Calculated properties

Crystal & Space group & System & Functional & Modulus of rigidity [GPa] & Elastic modulus [GPa] \\
\hline
BaIn$_{4}$La & P6$_{3}$/mmc & without spin polarization & r2SCAN meta-GGA & 26 & 64 \\
AlLuPt$_{4}$ & I4/mmm & - & r2SCAN meta-GGA & 83 & 220 \\
RhIr2B3 & P63/mmc & - & r2SCAN meta-GGA & 123 & 327 \\
Hf$_{6}$Si$_{2}$Sn & P-6 & without spin polarization & r2SCAN meta-GGA & 81 & 203 \\
Os$_{3}$TcY$_{2}$ & P6$_{3}$/mmc & - & r2SCAN meta-GGA & 35 & 101 \\
F$_{6}$HgMn & R-3 & - & r²SCAN+rVV10 & 15 & 39 \\
InNaO$_{6}$Te$_{2}$ & Pbca & - & r²SCAN+rVV10 & 30 & 76 \\
Mg$_{2}$Pd & Fm-3m & - & DFT (PBE) & 20 & 53 \\
LaGa2Ge2 & R-3m & no spin & r2SCAN meta-GGA & 34 & 87 \\
BaMn$_{2}$NdO$_{6}$ & P4/mmm & - & r2SCAN meta-GGA & 109 & 274 \\
Bi$_{4}$PdRh & Cm & - & r2SCAN meta-GGA & 16 & 44 \\
YGa2Ge2 & R-3m & - & r2SCAN meta-GGA & 34 & 88 \\